Computed values

r2SCAN meta-GGA gives orthorhombic Li2SiS3 (space group Imm2) a mean lattice thermal conductivity at 300 K of 11.08 W/(m K) and a mean lattice thermal conductivity at 300 K with a single isotope of each element of 11.23 W/(m K). HSE06 hybrid DFT predicts that monoclinic NaLi3B2F10 (space group C2/m) (under biaxial strain of +1% in the (001) plane) has a strain normal to the (001) plane of -0.785 %. SevenNet-l3i5 (machine-learned potential) gives gamma-TiCu (space group P4/nmm) (+3% biaxial strain in the (110) plane, other dimensions held) (remark: without LO-TO splitting) a highest zone-center phonon of 262 cm⁻¹. DFT (PBEsol) gives rhombohedral Ti2VMoC4 (space group R3m) a lowest optical phonon at the zone centre (negative if imaginary) of 119.8 cm⁻¹. DFT (PBEsol) predicts that rhombohedral CuSc2O (space group R3m) (under biaxial strain of -3% in the (0001) plane) has a volume of 14 Å³ per atom. DFT (PBEsol) predicts that Sc6SiGeC2 (space group Fm-3m) (+1.6% biaxial strain in the (001) plane) has a density of states within about 0.2 eV of the Fermi level of 0.475 states/eV per atom, an energy relative to the unstrained cell of 7.657 meV/atom and a mean in-plane stress, positive in tension of 4.356 GPa. r2SCAN meta-GGA gives hexagonal Cu6ZnAl (space group P-6m2) a phonon-limited resistivity at 300 K of 4 μΩ cm. OFR2 gives tetragonal IrAl (space group P4/mmm) a density of states within about 0.4 eV of the Fermi level of 0.356 states/eV per atom.